Computed values

At the HSE level, an extra carbon atom in an interstitial position near the SiO₂/SiC(11̄00) boundary (4H polytype) (0.2 Å into the 4H-SiC from interface 1, bonded to 1 C + 1 O at charge +2, bonded to 1 C + 1 O + 1 Si at charge -4) (remark: one site in one model; shallow levels aren't counted; includes a wider rearrangement of the stack; probably a metastable form; its depth differs with its charge) shows a most stable defect charge state at the valence-band edge of 4H-SiC of 2 e and a defect charge state with the Fermi level at the conduction band edge of 4H-SiC of -3 e.